When boron nitride (No. 216) (stretched along [100], otherwise unconstrained) is calculated with r²SCAN, the B-N bond length (most elongated bond of this type) under a tensile strain of 12.5% is 1.619 Å, the B-N bond length (most elongated bond of this type) under a tensile strain of 15% is 1.632 Å, the B-N bond length (most elongated bond of this type) under a tensile strain of 17.5% is 1.646 Å, the B-N bond length (most elongated bond of this type) under a tensile strain of 20% is 1.662 Å, the B-N bond length (most elongated bond of this type) under a tensile strain of 22.5% is 1.678 Å and the B-N bond length (most elongated bond of this type) under a tensile strain of 25% is 1.695 Å.